{"compound": "triclinic BaBiLaO6Sr", "space_group": "P-1, no. 2", "method": "r2SCAN", "bulk modulus [GPa]": 116}
{"compound": "tetragonal Nb2Rh9Ti", "space_group": "P4/mmm, no. 123", "method": "r2SCAN", "bulk modulus [GPa]": 266}
{"compound": "monoclinic Bi2Mo4O16Sr", "space_group": "C2/c, no. 15", "method": "r2SCAN", "bulk modulus [GPa]": 49}
{"compound": "tetragonal Co2MnTi3", "space_group": "P4/mmm, no. 123", "method": "r2SCAN", "bulk modulus [GPa]": 169}
{"compound": "Mg2ZnWO6", "space_group": "R3", "method": "r2SCAN", "bulk modulus [GPa]": 150}
{"compound": "YTaSi", "space_group": "P4/nmm", "method": "r2SCAN", "bulk modulus [GPa]": 112}
{"compound": "tetragonal AgCuLa4", "space_group": "P4/mmm, no. 123", "method": "r2SCAN", "bulk modulus [GPa]": 39}
{"compound": "Dy6FeTe2", "space_group": "P-62m", "method": "r2SCAN+rVV10", "bulk modulus [GPa]": 62}
{"compound": "TiAl3-type Pd3Tl", "method": "r2SCAN", "bulk modulus [GPa]": 150}
{"compound": "monoclinic K2LaP2S7", "space_group": "P2_1/c, no. 14", "method": "r2SCAN+rVV10", "bulk modulus [GPa]": 23}
{"compound": "cubic Co3InN", "space_group": "Pm-3m, no. 221", "method": "r2SCAN", "bulk modulus [GPa]": 215}
{"compound": "orthorhombic S5Sc7Si", "space_group": "Cmcm, no. 63", "method": "r2SCAN", "bulk modulus [GPa]": 100}
{"compound": "trigonal Ba3O9Sc2Zr", "space_group": "P-3m1, no. 164", "method": "r2SCAN", "bulk modulus [GPa]": 136}
{"compound": "tetragonal Au2GeZr", "space_group": "P4/mmm, no. 123", "method": "r2SCAN", "bulk modulus [GPa]": 133}
{"compound": "Ba2Pt6ZnSi", "space_group": "R-3m", "method": "r2SCAN", "bulk modulus [GPa]": 109}
{"compound": "monoclinic CrPt2S6", "space_group": "C2/m, no. 12", "method": "r2SCAN+rVV10", "bulk modulus [GPa]": 54}
{"compound": "Cs3NbCl8", "space_group": "P63mc", "method": "r2SCAN+rVV10", "bulk modulus [GPa]": 14}
{"compound": "hexagonal Al3Ir2PdY3", "space_group": "P-62m, no. 189", "method": "r2SCAN", "bulk modulus [GPa]": 119}
{"compound": "Cu8Si", "space_group": "I4/mmm", "method": "r2SCAN", "bulk modulus [GPa]": 166}
{"compound": "C15 Rh2Y", "method": "r2SCAN", "bulk modulus [GPa]": 167}
{"compound": "hexagonal In3La3RhSn2", "space_group": "P-62m, no. 189", "method": "r2SCAN", "bulk modulus [GPa]": 64}
{"compound": "orthorhombic CoGe2Ni", "space_group": "Pmc2_1, no. 26", "method": "r2SCAN", "bulk modulus [GPa]": 149}
{"compound": "tetragonal B2Mg2Rh5V", "space_group": "P4/mbm, no. 127", "method": "r2SCAN", "bulk modulus [GPa]": 207}
{"compound": "orthorhombic Ba2CrS3", "space_group": "Pnma, no. 62", "method": "r2SCAN+rVV10", "bulk modulus [GPa]": 46}
{"compound": "tetragonal Cu3PdSc4", "space_group": "P4/mmm, no. 123", "method": "r2SCAN", "bulk modulus [GPa]": 101}
{"compound": "monoclinic Mn12Zr", "space_group": "C2, no. 5", "method": "r2SCAN", "bulk modulus [GPa]": 67}
{"compound": "monoclinic GaGeZr2", "space_group": "P2_1/m, no. 11", "method": "r2SCAN", "bulk modulus [GPa]": 129}
{"compound": "tetragonal CrGa3Ti4", "space_group": "I4/mmm, no. 139", "method": "r2SCAN", "bulk modulus [GPa]": 142}
{"compound": "orthorhombic GdIrSi", "space_group": "Pnma, no. 62", "method": "r2SCAN", "bulk modulus [GPa]": 141}
{"compound": "rhombohedral Ba4In2Sr", "space_group": "R-3m, no. 166", "method": "r2SCAN", "bulk modulus [GPa]": 17}
{"compound": "tetragonal CrMgPd14", "space_group": "P4/mmm, no. 123", "method": "r2SCAN", "bulk modulus [GPa]": 169}
{"compound": "cubic GaOSr3", "space_group": "Pm-3m, no. 221", "method": "r2SCAN+rVV10", "bulk modulus [GPa]": 45}